PET-OMat-S (machine-learned potential) gives ordered PdSe0.75S1.25 in R3, No. 146 an elastic Debye temperature of 176.5 K.